Task: estimate the WC result for ordered Ba0.5Sr0.5Po [No. 123] (remark: doubtful: it includes the strain energy of another functional's geometry).
Answer: alloy formation enthalpy from the Fm-3m parent compounds BaPo and SrPo 18.13 meV/atom

Task: estimate the PBEsol result for Ru on the Ge site in magnesium metagermanate ilmenite (25% Ru).
Answer: net μ_spin per cell 1.999 Bohr magnetons and largest on-site spin moment 1.442 Bohr magnetons

Task: estimate the HSE06 result for a (100) film of SnAs (about 8 Å thick, with Ga for the outermost Sn) (remark: doubtful).
Answer: work function φ 4.64 eV

Q: What does r2SCAN give for Zr4AsN2S(11-20) [No. 187] (5.1 Å film)?
A: The DOS within ~0.2 eV of EF is 0.319 states/eV per atom.